{"compound": "O vacancy close to the SiO2/GaN interface for the two polar orientations of GaN", "system": "4.4 Å deep in a-SiO2 on Ga-face GaN (0001), interface 1, 2 Si neighbours", "method": "HSE", "remark": "one site in one model; a metastable level; a nearby site is lower; a lower state of another sort isn't counted; this method missed its lab check", "ε(+1/0) − E_VBM, GaN [eV]": 1.31, "EC − Et (+1/0, GaN) [eV]": 1.90, "(+1/0) charge transition level above the a-SiO2 VBM [eV]": 2.37, "Ec − E(+1/0), amorphous SiO2 [eV]": 5.11}
{"compound": "nitrogen vacancy near the Al2O3/GaN(0001) interface", "system": "3.5 Å deep in GaN from interface 2, the N-polar (000-1) face of GaN in contact with Al2O3, 4-fold Ga coordinated", "method": "HSE", "remark": "one site in one model; this method missed its lab check", "ε(+1/-1) − E_VBM, GaN [eV]": 3.08, "EC − Et (+1/-1, GaN) [eV]": 0.13, "(+1/-1) charge transition level above the a-Al2O3 VBM [eV]": 4.55, "Ec − E(+1/-1), amorphous Al2O3 [eV]": 0.89}